Simulation summary

Task: estimate the PET-OMat-S (machine-learned potential) result for Cs2NiBr5 (space group I4mm).
Answer: shear modulus (VRH average) 4.05 GPa, Young's modulus E in the Hill approximation 10.47 GPa, C11 12.74 GPa, C12 5.24 GPa, C13 6.78 GPa and C33 12.35 GPa

Task: estimate the PET-OMat-S+D3(BJ) (machine-learned potential) result for trigonal NaLi2LaP2 (space group P-3m1).
Answer: shear modulus (VRH average) 48.00 GPa, Young's modulus E in the Hill approximation 112.7 GPa, C11 128.5 GPa, C12 25.32 GPa, C13 28.53 GPa and C33 98.96 GPa

Q: What does SevenNet-0+D3(BJ) (machine-learned potential) give for orthorhombic RbKZnGe (space group Amm2)?
A: The shear modulus (VRH average) is 6.43 GPa, the Young's modulus E in the Hill approximation is 16.68 GPa, the isotropic Poisson ratio (VRH) is 0.297, the longitudinal wave speed c_L in a polycrystal is 2.536 km/s, the S-wave velocity of the polycrystalline material is 1.362 km/s and the θ_D from the mean sound velocity is 143.5 K.

Task: estimate the DFT-r2SCAN result for cubic Ba2ZrSnO6 (space group Fm-3m) (remark: doubtful: two programs disagree under PBEsol).
Answer: shear modulus (VRH average) 99.63 GPa, Young's modulus E in the Hill approximation 248.1 GPa, isotropic Poisson ratio (VRH) 0.245, longitudinal wave speed c_L in a polycrystal 6.661 km/s, S-wave velocity of the polycrystalline material 3.869 km/s and θ_D from the mean sound velocity 524.3 K

Task: estimate the MACE-MPA-0 (machine-learned potential) result for hexagonal MgRuO3 (space group P6_322).
Answer: shear modulus (VRH average) 51.61 GPa, Young's modulus E in the Hill approximation 136.3 GPa, C11 175.4 GPa, C12 88.17 GPa, C13 77.40 GPa and C33 344.4 GPa

Q: What does MACE-MPA-0 (machine-learned potential) give for AgAu3In4Sn4 (space group P-43m)?
A: The shear modulus (VRH average) is 15.52 GPa, the Young's modulus E in the Hill approximation is 42.76 GPa, the maximum zone-centre phonon frequency ω_max of the modelled cell is 132.2 cm^-1, the energy of mixing ΔE_mix (reference states: AgInSn and AuInSn, both in space group F-43m) is 1.500 meV/atom, the isotropic Poisson ratio (VRH) is 0.377 and the longitudinal wave speed c_L in a polycrystal is 2.984 km/s.

Q: What does DFT-PBEsol give for monoclinic CdAlBiTe (space group Cm)?
A: The shear modulus (VRH average) is 18.25 GPa, the Young's modulus E in the Hill approximation is 47.80 GPa, the isotropic Poisson ratio (VRH) is 0.309, the longitudinal wave speed c_L in a polycrystal is 3.322 km/s, the S-wave velocity of the polycrystalline material is 1.744 km/s and the θ_D from the mean sound velocity is 181.2 K.

Q: What does PET-OMat-S (machine-learned potential) give for YMn2B2 (space group I4/mmm)?
A: The shear modulus (VRH average) is 86.33 GPa, the Young's modulus E in the Hill approximation is 192.7 GPa, the C11 is 181.7 GPa, the C12 is 59.45 GPa, the C13 is 42.38 GPa and the C33 is 120.3 GPa.

Task: estimate the SevenNet-0 (machine-learned potential) result for NaHf2ZrO6 (space group Cm).
Answer: shear modulus (VRH average) 47.24 GPa, Young's modulus E in the Hill approximation 117.6 GPa, maximum zone-centre phonon frequency ω_max of the modelled cell 485.4 cm^-1, isotropic Poisson ratio (VRH) 0.244, longitudinal wave speed c_L in a polycrystal 4.380 km/s and S-wave velocity of the polycrystalline material 2.547 km/s

Task: estimate the MACE-MPA-0 (machine-learned potential) result for cubic ZrRuNiIn (space group F-43m).
Answer: shear modulus (VRH average) 39.07 GPa, Young's modulus E in the Hill approximation 107.7 GPa, C11 169.2 GPa, C12 136.6 GPa, C44 69.17 GPa and isotropic Poisson ratio (VRH) 0.378

Task: estimate the PET-OMat-S+D3(BJ) (machine-learned potential) result for monoclinic ZrPt4S5Se5 (space group Cm) (remark: doubtful: it relaxed to a cell whose proportions differ from the given one's by over 8%).
Answer: shear modulus (VRH average) 29.68 GPa, Young's modulus E in the Hill approximation 74.77 GPa and isotropic Poisson ratio (VRH) 0.260

Task: estimate the EAM (force field) result for tetragonal MgNi4Ag4 (space group I4/mmm).
Answer: shear modulus (VRH average) 35.06 GPa, Young's modulus E in the Hill approximation 95.21 GPa, C11 168.3 GPa, C12 66.99 GPa, C13 98.74 GPa and C33 139.2 GPa

Task: estimate the PET-OMAD-S (machine-learned potential) result for monoclinic Y6Cu6InGe2 (space group C2/m).
Answer: shear modulus (VRH average) 31.57 GPa, Young's modulus E in the Hill approximation 83.38 GPa, maximum zone-centre phonon frequency ω_max of the modelled cell 208.7 cm^-1, energy of mixing ΔE_mix (reference states: Y2Cu2Ge and Y2Cu2In, both in space group Cmmm) 5.295 meV/atom, isotropic Poisson ratio (VRH) 0.321 and longitudinal wave speed c_L in a polycrystal 4.223 km/s

Task: estimate the EAM (force field) result for CoCu2 (space group I4/mmm).
Answer: shear modulus (VRH average) 56.43 GPa, Young's modulus E in the Hill approximation 147.7 GPa, C11 234.5 GPa, C12 51.01 GPa, C13 106.2 GPa and C33 162.3 GPa

Task: estimate the SevenNet-l3i5 (machine-learned potential) result for NaInAs (space group P-1).
Answer: shear modulus (VRH average) 9.29 GPa, Young's modulus E in the Hill approximation 24.60 GPa, isotropic Poisson ratio (VRH) 0.323, longitudinal wave speed c_L in a polycrystal 2.926 km/s, S-wave velocity of the polycrystalline material 1.495 km/s and θ_D from the mean sound velocity 163.6 K

Task: estimate the SevenNet-0 (machine-learned potential) result for monoclinic Fe3Co8Ni2 (space group C2/m).
Answer: shear modulus (VRH average) 71.81 GPa, Young's modulus E in the Hill approximation 186.8 GPa, isotropic Poisson ratio (VRH) 0.300, longitudinal wave speed c_L in a polycrystal 5.322 km/s, S-wave velocity of the polycrystalline material 2.842 km/s and θ_D from the mean sound velocity 426.7 K

Q: What does PET-OMat-S (machine-learned potential) give for monoclinic La8P4SeS2 (space group C2/m)?
A: The shear modulus (VRH average) is 33.82 GPa, the Young's modulus E in the Hill approximation is 86.20 GPa, the maximum zone-centre phonon frequency ω_max of the modelled cell is 267.2 cm^-1, the energy of mixing ΔE_mix (reference states: La8P4S3 and La8P4Se3, both in space group C2/m) is -0.812 meV/atom, the isotropic Poisson ratio (VRH) is 0.274 and the longitudinal wave speed c_L in a polycrystal is 4.516 km/s.

Task: estimate the rigid-ion Morse (force field) result for monoclinic NiSiO3 (space group C2/c).
Answer: shear modulus (VRH average) 56.80 GPa, Young's modulus E in the Hill approximation 142.7 GPa, isotropic Poisson ratio (VRH) 0.256, longitudinal wave speed c_L in a polycrystal 6.508 km/s, S-wave velocity of the polycrystalline material 3.729 km/s and θ_D from the mean sound velocity 555.3 K

Q: What does PET-OMat-S (machine-learned potential) give for tetragonal CoAgCu4 (space group P4mm)?
A: The shear modulus (VRH average) is 45.43 GPa, the Young's modulus E in the Hill approximation is 122.6 GPa, the C11 is 213.2 GPa, the C12 is 82.47 GPa, the C13 is 119.6 GPa and the C33 is 155.8 GPa.

Task: estimate the SevenNet-l3i5 (machine-learned potential) result for tetragonal Ti4NbGa3 (space group I4/mcm).
Answer: shear modulus (VRH average) 33.45 GPa, Young's modulus E in the Hill approximation 91.24 GPa, C11 184.1 GPa, C12 84.22 GPa, C13 73.16 GPa and C33 175.9 GPa

Task: estimate the PET-OMAD-S (machine-learned potential) result for Nb6Mo (space group C2/m).
Answer: shear modulus (VRH average) 34.41 GPa, Young's modulus E in the Hill approximation 96.35 GPa, isotropic Poisson ratio (VRH) 0.400, longitudinal wave speed c_L in a polycrystal 4.789 km/s, S-wave velocity of the polycrystalline material 1.953 km/s and θ_D from the mean sound velocity 255.1 K

Q: What does PET-OMAD-S (machine-learned potential) give for tetragonal YSc2InC (space group P4/mmm)?
A: The shear modulus (VRH average) is 75.27 GPa, the Young's modulus E in the Hill approximation is 177.3 GPa, the C11 is 196.1 GPa, the C12 is 56.02 GPa, the C13 is 28.50 GPa and the C33 is 207.5 GPa.

Q: What does rVV10 give for monoclinic RhSbSe4 (space group C2/m)?
A: The shear modulus (VRH average) is 21.12 GPa, the Young's modulus E in the Hill approximation is 54.32 GPa and the isotropic Poisson ratio (VRH) is 0.286.

Task: estimate the PET-MAD-S 1.6 (machine-learned potential) result for trigonal RaSr2S3 (space group P-3m1).
Answer: shear modulus (VRH average) 29.65 GPa, Young's modulus E in the Hill approximation 74.61 GPa, C11 85.86 GPa, C12 30.21 GPa, C13 36.63 GPa and C33 84.69 GPa

Q: What does DFT-PBEsol give for CsCl-type H4NCl (space group P-43m)?
A: The shear modulus (VRH average) is 15.20 GPa, the Young's modulus E in the Hill approximation is 38.72 GPa, the C11 is 49.11 GPa, the C12 is 18.20 GPa, the C44 is 15.03 GPa and the isotropic Poisson ratio (VRH) is 0.274.

Task: estimate the MACE-MPA-0 (machine-learned potential) result for triclinic ZnCo3Te4O12 (space group P-1) (remark: not the ground state).
Answer: shear modulus (VRH average) 39.23 GPa, Young's modulus E in the Hill approximation 103.3 GPa, maximum zone-centre phonon frequency ω_max of the modelled cell 643.8 cm^-1, energy of mixing ΔE_mix (reference states: CoTeO3 and ZnTeO3, both in space group Pnma) 2.960 meV/atom, isotropic Poisson ratio (VRH) 0.316 and longitudinal wave speed c_L in a polycrystal 4.859 km/s

Task: estimate the PET-OMat-S (machine-learned potential) result for monoclinic Co3NiB4 (space group Pm).
Answer: shear modulus (VRH average) 133.7 GPa, Young's modulus E in the Hill approximation 346.8 GPa, maximum zone-centre phonon frequency ω_max of the modelled cell 709.5 cm^-1, energy of mixing ΔE_mix (reference states: CoB and NiB, both in space group Pnma) -8.357 meV/atom, isotropic Poisson ratio (VRH) 0.296 and longitudinal wave speed c_L in a polycrystal 7.903 km/s

Task: estimate the DFT-PBEsol result for orthorhombic In3GaAs4 (space group Amm2).
Answer: shear modulus (VRH average) 17.07 GPa, Young's modulus E in the Hill approximation 46.22 GPa, isotropic Poisson ratio (VRH) 0.354, calculated Vickers hardness (empirical relation) 2.578 GPa, longitudinal wave speed c_L in a polycrystal 3.794 km/s and S-wave velocity of the polycrystalline material 1.805 km/s

Task: estimate the PET-OMat-S+D3(BJ) (machine-learned potential) result for Na2ScSbS4 (space group P2/m).
Answer: shear modulus (VRH average) 36.79 GPa, Young's modulus E in the Hill approximation 89.35 GPa, maximum zone-centre phonon frequency ω_max of the modelled cell 303.8 cm^-1, isotropic Poisson ratio (VRH) 0.214, longitudinal wave speed c_L in a polycrystal 5.449 km/s and S-wave velocity of the polycrystalline material 3.286 km/s

Task: estimate the PET-OMAD-S (machine-learned potential) result for tetragonal NaCd2InS4 (space group I-42m).
Answer: shear modulus (VRH average) 13.11 GPa, Young's modulus E in the Hill approximation 36.01 GPa, C11 60.93 GPa, C12 42.61 GPa, C13 42.44 GPa and C33 53.45 GPa

Q: What does SevenNet-l3i5 (machine-learned potential) give for rhombohedral SrMgNiGa (space group R3m)?
A: The shear modulus (VRH average) is 20.36 GPa, the Young's modulus E in the Hill approximation is 53.30 GPa, the C11 is 103.5 GPa, the C12 is 42.65 GPa, the C13 is 27.29 GPa and the C33 is 50.77 GPa.

Q: What does Stillinger-Weber (force field) give for trigonal Cd2Hg4S5Te (space group P3)?
A: The shear modulus (VRH average) is 26.50 GPa, the Young's modulus E in the Hill approximation is 69.49 GPa, the C11 is 98.05 GPa, the C12 is 44.08 GPa, the C13 is 40.78 GPa and the C33 is 104.3 GPa.